{"formula": "Cu2HfTe3", "sg": "C2/m", "case": "(100) face, terminated by Cu over Te, from the bulk band edges", "xc": "DFT-HSE06", "EA [eV]": 4.24}
{"formula": "Mg2ZrO4", "sg": "C2/m", "case": "(100) surface, ending in O over Mg", "xc": "DFT-r2SCAN", "specific surface energy [J/m²]": 0.80}
{"formula": "HfAl4C4", "sg": "P-3m1", "case": "(10-10) surface, ending in HfAl2C2 over Al4C4", "xc": "DFT-r2SCAN", "work function φ [eV]": 4.24}
{"formula": "HfSiO4", "sg": "I41/amd", "case": "vacancy of Hf next to interstitial H", "xc": "DFT-r2SCAN", "remark": "v_Hf–H_i(-5) may not be converged", "(-3/-5) level relative to the valence band maximum [eV]": 5.86}